DFT results

transjordanite (Ni<sub>2</sub>P), (10-10) slab, t<sub>film</sub> = 15.1 Å / LDA / density of states within about 0.2 eV of the Fermi level 0.580 states/eV per atom
Ta<sub>2</sub>AsP (No. 44), Se atom occupying a P lattice site (SeP), 1 out of 9 / PBE / substitution energy 1.0 eV
vacancy-ordered double perovskite cesium hexachloroplatinate(IV), neutral Cs-site vacancy, supercell size: 36 atoms / PBEsol / mean outward shift of the defect site's first shell of neighbours 0.035 Å / largest shift of a host atom 0.043 Å
GaAl2PAs2 (Pm), neutral H interstitial, 24-atom cell / PBE (remark: doubtful) / net spin moment of the cell 0.258 μB / largest spin moment on one atom 0.044 μB